With DFT-r2SCAN, we obtain for O_i near the SiO2/Al0.25Ga0.75N interface, both polar faces of Al0.25Ga0.75N (0.4 Å into the amorphous SiO2 from interface 2, the N face, (000-1), of Al0.25Ga0.75N against SiO2, bonded to 1 N + 1 Si at charge +1, bonded to 1 Al + 1 Ga + 1 Si at charge -2, Fermi level at the VBM of Al0.25Ga0.75N, against O2 molecules) (remark: one site in one model; not converged with the cell's size; not checked against measurements) a formation energy of the -2 charge state of 4.80 eV.
With optB88-vdW//rev-vdW-DF2, we obtain for CCCHCCF on the (101) face of Al/Cu-terminated θ-CuAl2 (remark: the same calculation in rev-vdW-DF2 missed its lab check) a formation energy referenced to gas-phase CH4, HF and H2 of 8.50 eV.
With DD-PBE0, we obtain for amorphous gallium zinc oxide (Ga:Zn = 2:1 in atomic ratio) with interstitial fluorine (mean over sites, Fermi level at the conduction band minimum, against ½F2) (remark: a learned potential made the glass; not checked against measurements) an energy required to form the defect in charge state -1 of -4.22 eV.
Calculations on SiH2CH3 adsorbate on the Si-terminated (011) surface of PtSi (axis setting b < a < c) precovered with 6.3 Cl atoms per nm² (1.58 nm² cell) with rev-vdW-DF2 (remark: this method missed its lab check on clean surfaces; the surface itself rearranges) yield a formation energy referenced to gas-phase CH4, SiH4 and H2 of 0.00 eV and a shift in adsorption energy vs. the clean surface (positive if weaker) of 0.78 eV.
Calculations on a substitutional H on an O site in amorphous indium aluminum oxide (In/Al = 2/1) (mean over sites, Fermi level at the conduction band minimum, against ½O2 and ½H2) with DD-PBE0 (remark: a learned potential made the glass; not checked against measurements; some of its traps are shallow in r2SCAN, and may ionise in a larger cell; at some sites another trap is over 1 eV lower) yield an energy required to form the defect in charge state -1 of 4.13 eV.
With DFT-r2SCAN, we obtain for N on O's site near the interface of amorphous HfO2 on amorphous InGa3Zn2O8 (0.6 Å into the amorphous InGa3Zn2O8 from interface 1, at a site bonded to 1 Ga + 1 Hf + 1 Zn, Fermi level at the VBM of amorphous InGa3Zn2O8, against N2 molecules and O2 molecules) (remark: one site in one model; not checked against measurements) a formation energy of the 0 charge state of 4.61 eV and a formation energy of the -1 charge state of 6.23 eV.
Calculations on substitutional lanthanum (La_Al) near the interface in an amorphous Al2O3-on-InGa3Zn2O8 stack, both layers amorphous (0.4 Å into the amorphous InGa3Zn2O8 from interface 1, at a site bonded to 5 O, Fermi level at the VBM of amorphous InGa3Zn2O8, against double hcp La and fcc Al) with HISS (remark: one site in one model; not converged with the cell's size; a hybrid's energy for a metal is a doubtful reference; not checked against measurements) yield a formation energy of the 0 charge state of 1.53 eV.
With DFT-r2SCAN, we obtain for a-In-Ga-Zn-O (In:Ga:Zn = 2:1:2) containing an O_i defect (at a site where it rests at charge 0 as a peroxide ion, with O bonded to Zn at 1.94 Å, Zn at 1.95 Å, and O bonded to Ga at 1.90 Å, Zn at 2.10 Å, Fermi level at the conduction band minimum, against ½O2) (remark: a learned potential made the glass; not checked against measurements, and a related check on crystals missed; one site in one model; includes a lasting rearrangement of the glass) an energy required to form the defect in charge state -2 of -0.52 eV.
With optB88-vdW//rev-vdW-DF2, we obtain for NH2NH(ads) on Rh(111) precovered with cyclopentadienyl (Cp) groups at 1.9 per nm² (1.57 nm² cell) (remark: the same calculation in rev-vdW-DF2 missed its lab check on clean surfaces) an E_form using NH3 gas and H2 gas as references of 0.78 eV.
Calculations on SiH3SiHSiH3 adsorbed on the Si-terminated NbSi2(10-12) surface pre-covered by 9.1 Cl nm⁻² (1.53 nm² cell) with optB88-vdW//rev-vdW-DF2 (remark: the same calculation in rev-vdW-DF2 missed its lab check on clean surfaces; the surface itself rearranges; the layer rearranges into a higher form than its reference, and a lower one may exist; the layer has a lower arrangement that the search missed; the search may have missed a lower arrangement of the layer; may include a further rebuilding of the surface) yield an E_form using SiH4 gas and H2 gas as references of -0.06 eV.
Calculations on a P vacancy near the interface of pseudomorphic In0.5Ga0.5As on InP(001) (2.3 Å into the InP from interface 1, at a site bonded to 4 In, Fermi level at the VBM of In0.5Ga0.5As, against black P) with DFT-HSE06 (remark: one site in one model; not checked against measurements) yield a formation energy of the +3 charge state of 2.76 eV, a formation energy of the +2 charge state of 2.75 eV, a formation energy of the +1 charge state of 2.28 eV, a formation energy of the 0 charge state of 2.94 eV and a formation energy of the -1 charge state of 3.45 eV.
Calculations on Hf_Si near the o-Hf0.5Zr0.5O2(100)/a-SiO2 interface (2.1 Å into the amorphous SiO2 from interface 2, at a site bonded to 4 O, Fermi level at the VBM of orthorhombic Hf0.5Zr0.5O2, against hcp Hf and Si) with HISS (remark: one site in one model; includes a wider rearrangement of the stack; not converged with the cell's size; its depth differs with its charge; a hybrid's energy for a metal is a doubtful reference; not checked against measurements) yield a formation energy of the +4 charge state of -9.35 eV and a formation energy of the +3 charge state of -7.13 eV.
Calculations on the oxygen vacancy near the interface between amorphous Al2O3 and SnO(001) (3.8 Å into the amorphous Al2O3 from interface 2, at a site bonded to 3 Al, Fermi level at the VBM of SnO, against O2 molecules) with HSE06+D3(BJ) (remark: one site in one model; a nearby site is lower; a lower state of another sort isn't counted; not converged with the cell's size; a lower structure may be missing; not checked against measurements) yield a formation energy of the +2 charge state of 8.13 eV.
With r2SCAN+rVV10//rev-vdW-DF2, we obtain for Hf(HCl)(NH)Cl adsorbed on Hf/N-terminated HfN(100) (remark: the same calculation in rev-vdW-DF2 missed its lab check) a formation energy (reference phases: Hf(s), HCl(g), NH3(g), H2(g)) of -4.19 eV.
With rev-vdW-DF2, we obtain for OOH adsorbed on CO-precovered Ru(0001) with 9.8 CO per nm² (1.02 nm² cell) (remark: this method missed its lab check on clean surfaces; an adsorbed state may be short-lived) an E_form using H2O gas and H2 gas as references of 2.58 eV.
Calculations on Zr(CH3)2Cp adsorbed on Al-terminated D023-ZrAl3(110) with r2SCAN+rVV10//rev-vdW-DF2 (remark: the same calculation in rev-vdW-DF2 missed its lab check) yield a formation energy (reference species: Zr(s), CH4(g), H2(g)) of 4.93 eV.
Calculations on near-interface O vacancy in SiO2/Si(110) (3.4 Å into the amorphous SiO2 from interface 2, at a site bonded to 2 Si, Fermi level at the VBM of Si, against O2 molecules) with DFT-r2SCAN (remark: one site in one model; its rebonding leaves an atom further out short of a bond; not checked against measurements) yield a formation energy of the +2 charge state of 6.17 eV.
Calculations on In on Si's site near the interface of pseudomorphic Si0.75Ge0.25 on Si(001) (2.1 Å into the Si0.75Ge0.25 from interface 1, at a site bonded to 4 Si, Fermi level at the VBM of Si0.75Ge0.25, against tetragonal In and Si) with DFT-r2SCAN (remark: one site in one model; not checked against measurements) yield a formation energy of the -1 charge state of 1.36 eV.
With DFT-HSE06, we obtain for a substitutional H on an O site in amorphous indium silicon oxide (In/Si = 14/1) (mean over 3 sites with 3 In around the site, Fermi level at the conduction band minimum, against ½O2 and ½H2) (remark: a learned potential made the glass; not checked against measurements) an energy required to form the defect in charge state +1 of 2.37 eV.
Calculations on Al(EtCp)(CH3) adsorbed on Al-terminated Ni2Al3(10-11) with optB88-vdW//rev-vdW-DF2 (remark: the same calculation in rev-vdW-DF2 missed its lab check; an adsorbate's ring lies on the surface, and has nearly left its metal) yield a formation energy (reference species: Al(s), CH4(g), H2(g)) of 5.95 eV.
With RPBE//rev-vdW-DF2, we obtain for atomic Ru adsorbed on Ru/Si-terminated CsCl-type RuSi(110) precovered with 12.3 Si per nm² (0.97 nm² cell) (remark: the same calculation in rev-vdW-DF2 missed its lab check on clean surfaces; the surface itself rearranges) an E_form relative to bulk Ru of -0.43 eV and a shift in adsorption energy vs. the clean surface (positive if weaker) of -2.06 eV.
Calculations on the Si-site vacancy in the interface region of SiO2 on a 4H-SiC(1-100) substrate (1.1 Å into the 4H-SiC from interface 2, at a site bonded to 3 C + 1 O, Fermi level at the VBM of 4H-SiC, against Si) with HISS (remark: one site in one model; includes a wider rearrangement of the stack; its rebonding leaves an atom further out short of a bond; a broken-symmetry spin state; not checked against measurements) yield a formation energy of the -1 charge state of 10.89 eV and a formation energy of the -2 charge state of 13.59 eV.
Calculations on CoCl adsorbed on Al/Co-terminated CoAl(110) precovered with 6.6 Cl per nm² (0.91 nm² cell) with RPBE//rev-vdW-DF2 (remark: the same calculation in rev-vdW-DF2 missed its lab check on clean surfaces) yield a formation energy (reference species: Co(s), HCl(g), H2(g)) of 0.43 eV.
With rev-vdW-DF2, we obtain for Ir(C2H4)2Cp adsorbed on Ir(111) precovered with 1.2 (Cp) per nm² (1.61 nm² cell) (remark: this method missed its lab check on clean surfaces) a formation energy (against Ir(C2H4)2Cp(g)) of -0.84 eV.